Calculated properties

Zn3InAlO6 [R3m] by DFT-r2SCAN → dω/dP of the highest-frequency phonon 4.4 cm-1/GPa, Gruneisen parameter of the highest phonon mode 1.09, minimum mode Grüneisen parameter γ_min (ω ≥ 50 cm-1) -2.2, B_0 171 GPa
InNZr2 MAX phase by DFT-r2SCAN → dω/dP of the highest-frequency phonon 4.9 cm-1/GPa, Gruneisen parameter of the highest phonon mode 1.38, minimum mode Grüneisen parameter γ_min (ω ≥ 50 cm-1) 1.38, B_0 142 GPa
Ag2GeTeS2 [Imm2] by r²SCAN+rVV10 → dω/dP of the highest-frequency phonon 7.0 cm-1/GPa, Gruneisen parameter of the highest phonon mode 0.99, minimum mode Grüneisen parameter γ_min (ω ≥ 50 cm-1) -0.4, B_0 57 GPa
AlFe2Ge [No. 123] by DFT-r2SCAN → dω/dP of the highest-frequency phonon 5.6 cm-1/GPa, Gruneisen parameter of the highest phonon mode 1.75, minimum mode Grüneisen parameter γ_min (ω ≥ 50 cm-1) 1.1, B_0 109 GPa
GeSi7 [No. 215] by DFT-r2SCAN → dω/dP of the highest-frequency phonon 5.6 cm-1/GPa, Gruneisen parameter of the highest phonon mode 1.04, minimum mode Grüneisen parameter γ_min (ω ≥ 50 cm-1) -1.5, B_0 94 GPa
Bi2Ta3S6 [P63/mcm] by DFT-r2SCAN → dω/dP of the highest-frequency phonon 5.4 cm-1/GPa, Gruneisen parameter of the highest phonon mode 1.02, minimum mode Grüneisen parameter γ_min (ω ≥ 50 cm-1) 0.15, B_0 76 GPa
MoRu7 [P-6m2] by DFT-r2SCAN → dω/dP of the highest-frequency phonon 2.1 cm-1/GPa, Gruneisen parameter of the highest phonon mode 2.86, minimum mode Grüneisen parameter γ_min (ω ≥ 50 cm-1) 1.89, B_0 328 GPa
BiSb7Te12 [C2/m] by r²SCAN+rVV10 → dω/dP of the highest-frequency phonon 2.0 cm-1/GPa, Gruneisen parameter of the highest phonon mode 0.34, minimum mode Grüneisen parameter γ_min (ω ≥ 50 cm-1) 0.0, B_0 29 GPa
L21 AlNbNi2 by DFT-r2SCAN → dω/dP of the highest-frequency phonon 2.8 cm-1/GPa, Gruneisen parameter of the highest phonon mode 1.81, minimum mode Grüneisen parameter γ_min (ω ≥ 50 cm-1) 1.81, B_0 198 GPa
AlGa7O12 [No. 2] by DFT-r2SCAN → dω/dP of the highest-frequency phonon 4.8 cm-1/GPa, Gruneisen parameter of the highest phonon mode 1.14, minimum mode Grüneisen parameter γ_min (ω ≥ 50 cm-1) -0.8, B_0 184 GPa
Zn2VO(PO4)2 [I4cm] by r²SCAN+U → dω/dP of the highest-frequency phonon 9.2 cm-1/GPa, Gruneisen parameter of the highest phonon mode 0.57, B_0 78 GPa
MnMoN2 [No. 57] by DFT-r2SCAN → dω/dP of the highest-frequency phonon 2.4 cm-1/GPa, Gruneisen parameter of the highest phonon mode 0.88, minimum mode Grüneisen parameter γ_min (ω ≥ 50 cm-1) 0.59, B_0 252 GPa
Br3Cs [No. 62] by r²SCAN+rVV10 → dω/dP of the highest-frequency phonon 4.7 cm-1/GPa, Gruneisen parameter of the highest phonon mode 0.27, minimum mode Grüneisen parameter γ_min (ω ≥ 50 cm-1) 0.19, B_0 12 GPa
Sc3O [P6322] by DFT-r2SCAN → dω/dP of the highest-frequency phonon 7.6 cm-1/GPa, Gruneisen parameter of the highest phonon mode 1.91, minimum mode Grüneisen parameter γ_min (ω ≥ 50 cm-1) 0.67, B_0 91 GPa
MgPdPt2O6 [Cmmm] by DFT-r2SCAN → dω/dP of the highest-frequency phonon 5.2 cm-1/GPa, Gruneisen parameter of the highest phonon mode 1.47, minimum mode Grüneisen parameter γ_min (ω ≥ 50 cm-1) 0.5, B_0 207 GPa
β-O5V2 by r²SCAN+rVV10 → dω/dP of the highest-frequency phonon 0.7 cm-1/GPa, Gruneisen parameter of the highest phonon mode 0.03, minimum mode Grüneisen parameter γ_min (ω ≥ 50 cm-1) -0.41, B_0 44 GPa; vs experimental value: O5V2 (Pmmn): bulk modulus = 50 GPa
GaLa3O6 [No. 36] by DFT-r2SCAN → dω/dP of the highest-frequency phonon 4.0 cm-1/GPa, Gruneisen parameter of the highest phonon mode 0.76, minimum mode Grüneisen parameter γ_min (ω ≥ 50 cm-1) 0.2, B_0 123 GPa
CdAl4As4S [R3m] by DFT-r2SCAN → dω/dP of the highest-frequency phonon 6.8 cm-1/GPa, Gruneisen parameter of the highest phonon mode 1.08, minimum mode Grüneisen parameter γ_min (ω ≥ 50 cm-1) -1.0, B_0 73 GPa
Ag3PO4 [P-43n] by DFT-r2SCAN → dω/dP of the highest-frequency phonon 5.4 cm-1/GPa, Gruneisen parameter of the highest phonon mode 0.51, minimum mode Grüneisen parameter γ_min (ω ≥ 50 cm-1) 0.25, B_0 93 GPa
In4S2Se3 [No. 12] by r²SCAN+rVV10 → dω/dP of the highest-frequency phonon 4.5 cm-1/GPa, Gruneisen parameter of the highest phonon mode 0.86, minimum mode Grüneisen parameter γ_min (ω ≥ 50 cm-1) 0.46, B_0 49 GPa
double perovskite Ba2InNbO6 by DFT-r2SCAN → dω/dP of the highest-frequency phonon 7.4 cm-1/GPa, Gruneisen parameter of the highest phonon mode 1.45, minimum mode Grüneisen parameter γ_min (ω ≥ 50 cm-1) -3.5, B_0 157 GPa
MgZn2S3 [Cmc21] by DFT-r2SCAN → dω/dP of the highest-frequency phonon 8.7 cm-1/GPa, Gruneisen parameter of the highest phonon mode 1.75, minimum mode Grüneisen parameter γ_min (ω ≥ 50 cm-1) -1.3, B_0 71 GPa
beta-CrO4P [No. 63] by r²SCAN+U → dω/dP of the highest-frequency phonon 3.2 cm-1/GPa, Gruneisen parameter of the highest phonon mode 0.33, minimum mode Grüneisen parameter γ_min (ω ≥ 50 cm-1) 0.21, B_0 125 GPa
BaYCuSe3 [Cmcm] by r²SCAN+rVV10 → dω/dP of the highest-frequency phonon 4.7 cm-1/GPa, Gruneisen parameter of the highest phonon mode 1.18, minimum mode Grüneisen parameter γ_min (ω ≥ 50 cm-1) 0.8, B_0 53 GPa